Simulation summary

Compound & Case & Method & Remark & C_Q (e²qQ/h) of ¹⁷O [MHz] & Electric field gradient asymmetry parameter \\
\hline
amorphous InGaZnO4 (cooled at 270 K/ps) & O atom (bonded to 1 In and 2 Ga; 3.43 Å from the defect) at an O vacancy (charge +2; the missing O was bonded to 2 In and 1 Ga; nearest metals In at 2.6 Å, In at 2.6 Å, Zn at 2.8 Å, In at 2.9 Å and Ga at 3.1 Å) & r²SCAN & such values missed their lab check; a learned potential made the glass & 4.62 & 0.88 \\